Q: What does r2SCAN+rVV10 give for the band of the symmetric Ru-C stretch of CH bonded to two C and Ru (one mode per cell) at the reacting site after the step RuCp2 → C10H9Ru* + H* (RuCp2 dissociates at a C-H bond of a ring) on Ir(111), with a quarter layer of O in fcc hollows (2×2) (1.0 nm² cell) (remark: the product may have lower forms)?
A: The average length of the stretching bonds is 2.216 Å, the Cartesian interatomic force constant along the bond is 5.3 eV/Å² and the relative contribution of the named vibration to the band is 72 %.